DFT results

| crystal | system | functional | remark | result |
|---|---|---|---|---|
| bare Cu(111) | tris(tert-butoxy)(hydroxy)silane adsorbed on a full inhibitor layer of butanethiol (bound by BuSH → C4H9S* + ½ H2; 6.1 per nm²), less one molecule per cell,, 1.48 nm² cell | r²SCAN+rVV10 | - | nearest-neighbour distance from the molecule's O to inhibitor H 2.44 Å; height of the precursor's Si relative to the undisturbed layer's topmost non-H atom 2.7 Å; total Bader charge of the adsorbed molecule 0.00 e |
| a-HfO2 slab with 6.7 surface OH per nm² | reaction HfCl4 → HfCl3* + Cl* at a full inhibitor layer of 1,3-dimethylimidazol-2-ylidene (bound by IMe + H* → C5H9N2*; 0.8 per nm²), surface cell area 1.19 nm², p = 10 Pa | transition-state theory on optB88-vdW//r²SCAN+rVV10 | not checked against measurements; from a constrained structure, not a true saddle; in the adsorbed product the ligand only bridges to the surface; no saddle was found; one patch of a glass that a learned potential made; the product can fall back, so it assumes a further step that takes 1 s; with estimated vibrations | log10 of the net rate per site in s⁻¹ at 150 °C, ignoring competing reactions -4.2; log10 of the net rate per site in s⁻¹ at 250 °C, ignoring competing reactions -3.2; log10 of the net rate per site in s⁻¹ at 350 °C, ignoring competing reactions -2.6 |
| a-SiO2 slab with 4.1 surface OH per nm² | Co(CO)3(NO) adsorbed, surface cell area 1.45 nm² | transition-state theory on HSE06-D3(BJ)//r²SCAN+rVV10 | not checked against measurements; its electronic state is in doubt; one patch of a glass that a learned potential made; the slab has a lower form | Arrhenius parameter E_a of molecular desorption at 250 °C 0.65 eV; log10 of the first-order rate constant for molecular desorption in s⁻¹ at 150 °C 9.9; log10 of the first-order rate constant for molecular desorption in s⁻¹ at 250 °C 11.4; log10 of the first-order rate constant for molecular desorption in s⁻¹ at 350 °C 12.4; log10 of the first-order rate constant for molecular desorption in s⁻¹ at 450 °C 13.0 |
| bare Ru(10-10) slab | reaction [C5H14NSi]* + Hf(NMe2)4 → NMe2* + [C5H14NSi]Hf(NMe2)3* (Hf(NMe2)4 = tetrakis(dimethylamido)hafnium) at a full inhibitor layer of (dimethylamino)trimethylsilane (bound by SiMe3(NMe2) → SiC5H14N* + ½ H2; 2.2 per nm²), surface cell area 0.92 nm², p = 10 Pa | transition-state theory on optB88-vdW//r²SCAN+rVV10 | not checked against measurements; a structure isn't fully relaxed; crowded by its periodic images; from a constrained structure, not a true saddle; its electronic state is in doubt; r2SCAN+rVV10's magnetism here may be an artefact; the final products' energy is unknown; with estimated vibrations | log10 of the net rate per site in s⁻¹ at 150 °C, ignoring competing reactions -31.9; log10 of the net rate per site in s⁻¹ at 250 °C, ignoring competing reactions -26.7; log10 of the net rate per site in s⁻¹ at 350 °C, ignoring competing reactions -23.5 |